Simulation summary

## BaAg2TiF8 [P2/m], +1.5% biaxial strain in the (100) plane
r²SCAN results
remark: without LO-TO splitting
highest Γ-point phonon frequency: 590 cm-1

## OPdTi2Zr [I4/mcm, no. 140]
SevenNet-l3i5 (machine-learned potential) results
remark: without LO-TO splitting
highest Γ-point phonon frequency: 444 cm-1

## AlGa3NSb3 [Cm, no. 8]
PBEsol results
remark: without LO-TO splitting
highest Γ-point phonon frequency: 631 cm-1

## ordered In0.6Ga0.4As0.2Sb0.8 [R3m, no. 160], with the lattice vectors of In3Al2AsSb4
r²SCAN results
remark: without LO-TO splitting
highest Γ-point phonon frequency: 240 cm-1